First-principles data

r²SCAN gives L12 Zr$_{3}$Al a magnetization M of 0.0 μ_B/atom.

r2SCAN+rVV10 with HSE06 band edges gives a film of Pna2$_{1}$ CdP$_{2}$(010) on Pca2$_{1}$ ZrO$_{2}$(100), lattice match 2 a VBO (film relative to the substrate) of 4.20 eV and a CBO (film relative to the substrate) of 0.815 eV.

r2SCAN+rVV10 with HSE06 band edges gives a film of Ag(001) on LaAlO$_{3}$(10$\bar{1}$0) a Φ$_{Bn}$ of 1.64 eV.

r2SCAN+rVV10 predicts that Pm$\bar{3}$m FeCo(110) deposited on P6$_{3}$/mmc Mg(10$\bar{1}$1), lattice match 3 has an ideal work of separation of 2.54 J m-2, a shortest film–substrate distance of 2.47 Å and a contact potential difference of 1.12 eV.

r2SCAN+rVV10 predicts that I41/amd Sn(110) on Pnma HfSi(110), fit 4 has an ideal work of separation of 1.78 J m-2, a shortest film–substrate distance of 2.70 Å and a contact potential difference of 0.686 eV.

r2SCAN+rVV10 predicts that Pt(001) on CaO(001) (rock salt structure) has an interfacial separation of 2.44 Å.

r2SCAN+rVV10 gives R$\bar{3}$c AlF$_{3}$(01$\bar{1}$2) deposited on P6$_{3}$/mmc InSe(0001) an ideal work of separation of 0.193 J m-2, a shortest film–substrate distance of 3.00 Å and an interface dipole of 0.176 eV.

r2SCAN+rVV10 predicts that Fm$\bar{3}$m Au(110) deposited on Pm$\bar{3}$m ThRh$_{3}$(110), lattice match 3 has an ideal work of separation of 3.61 J m-2, a shortest film–substrate distance of 2.74 Å and a contact potential difference of 0.739 eV.

r2SCAN+rVV10 gives P4/mmm FePt(001) deposited on F$\bar{4}$3m CdS(100) a shortest film–substrate distance of 2.31 Å and an interface dipole of -1.67 eV.

r2SCAN+rVV10 with HSE06 band edges predicts that a MgBr$_{2}$/BiOI van der Waals heterostructure has a CBO (top layer relative to the bottom layer) of 2.59 eV.

r2SCAN+rVV10 with HSE06 band edges predicts that Pbca HfO2(010) on R-3 SbI3(10-11) has a VBO (film relative to the substrate) of -2.66 eV and a CBO (film relative to the substrate) of 1.16 eV.

r2SCAN+rVV10 gives P-3m1 CaMg2Bi2(10-11) on P-4m2 InGaSb2(001) [zincblende (100)] an ideal work of separation of 0.643 J m-2, a shortest film–substrate distance of 2.81 Å and an interface dipole of -0.661 eV.

r2SCAN+rVV10 with HSE06 band edges predicts that P$\bar{3}$m1 NiTe$_{2}$(0001) deposited on F$\bar{4}$3m SiC(110) (remark: this method failed a lab check: a barrier's change between two metals on one substrate) has a Φ$_{Bn}$ of 0.620 eV and a Φ$_{Bp}$ of 1.60 eV.

r2SCAN+rVV10 with HSE06 band edges gives Fm-3m Ag(111) on Immm LiC(101) (remark: this method failed a lab check: a barrier's change between two metals on one substrate) a Φ$_{Bn}$ of 1.37 eV and a Φ$_{Bp}$ of 3.28 eV.

HSE06 with spin–orbit coupling predicts that an In$_{0.75}$Al$_{0.25}$As$_{0.875}$Sb$_{0.125}$/AlAs$_{0.1875}$Sb$_{0.8125}$ heterostructure, pseudomorphic on GaSb(001) has a CBO (second layer relative to the first layer) of 0.985 eV, a VBO (first layer relative to the second layer) of -0.0618 eV, a calculated energy gap of the first layer of 0.517 eV and a calculated energy gap of the second layer of 1.44 eV.

r2SCAN+rVV10 gives I4/mcm Pt$_{3}$Ge(112) deposited on I4$_{1}$/amd Mg$_{2}$NF(101) (remark: this method failed a lab check: work of separation) an ideal work of separation of 1.79 J m-2.